| Formula | Space group | Functional | Result |
|---|---|---|---|
| Sr2NCl | No. 166 | LDA | VRH shear modulus G 35.37 GPa; modulus of elasticity (Hill average) 88.81 GPa; elastic constant C11 112.8 GPa; elastic constant C12 35.31 GPa; elastic constant C13 36.75 GPa |
| TiZrHfN3 | No. 107 | PET-OMat-S (machine-learned potential) | VRH shear modulus G 137.9 GPa; modulus of elasticity (Hill average) 349.1 GPa; elastic constant C11 449.2 GPa; elastic constant C12 199.3 GPa; elastic constant C13 127.7 GPa; elastic constant C33 436.2 GPa |